PBEsol run on Nb2V2CrMoAl2 (No. 6), 1 + 1 superlattice finished: volume = 14.7 Å³ per atom
rev-vdW-DF2 run on neptunyl fluoride, 2D sheet, two layers, parallel, O over O (remark: doubtful) finished: work function = 7.30 eV
rev-vdW-DF2 run on vanadium disulfide (No. 164) finished: density = 3.815 g/cm³, mean distance to the nearest neighbour = 2.343 Å, lattice constant a = 3.166 Å, lattice constant c = 5.769 Å, mean distance from S to its 3 nearest neighbours = 2.343 Å [experimental value: a = 3.22, c = 5.75 Å]
OFR2 run on Nb2Co3Ge (No. 194) finished: density of states within about 0.4 eV of the Fermi level = 1.182 states/eV per atom